revPBE gives Ge2SSe [Amm2] (remark: doubtful: it includes the strain energy of another functional's geometry) a ΔE_f of -0.18 eV/atom.
PBEsol predicts that PtNi3Si4 [Pm] has a ΔE_f of -0.63 eV/atom.